Calculated properties

## Ca2LaMg (#99)
DFT (r2SCAN) results
enthalpy of formation: -0.02 eV atom⁻¹

## AgGa4IrSc2 (#38)
DFT (r2SCAN) results
ρλ along the worst axis: 25.1 ×10⁻¹⁶ Ω m²